DFT results

* AlTlI4 (P21/c), (100) surface, top layer 2 I, then Tl, from the bulk band edges: HSE06 ionization energy 6.85 eV
* Ti2PbO6 (C2/m), (10-1) surface, top layer O, then O and Ti: r2SCAN outer atoms move out from slab middle (O) 0.01 Å
* ScVO8Se2 (P21/c), Mg atom occupying a Sc lattice site (Mg(Sc)): r²SCAN with HSE06 band edges (remark: further charges may be stable) unpaired electrons (charge 0) 1, unpaired electrons (charge -1) 0.00
* titanium(IV) selenide (P-3m1): r²SCAN+rVV10 exfoliation energy 21.6 meV/Å², exfoliation energy 78 meV/atom, layer states at Fermi level 0.21 per eV per atom, layer band overlap 0.23 eV, layer work function 5.46 eV
* tungsten hemicarbide (Pbcn), isolated As solute atom: r2SCAN (remark: it replaces W; with a chemical potential of 0.0 eV for the replaced atom) heat of solution from its element 3.75 eV
* Nb4Fe2N (Fd-3m), Fe and Nb on each other's sites, charge: 0: r2SCAN energy to exchange two nearby atoms 1.03 eV
* barium orthothiosilicate (Pnma): r²SCAN+rVV10 volume 25.9 Å³ per atom
* ScGdO3 (Ia-3), chemically disordered alloy: r2SCAN mixing energy 43.8 meV/atom, interaction parameter 0.438 eV per shared site, net spin moment 0.00 μB/atom, density 6.05 g/cm³, volume above Vegard's law 0.1 %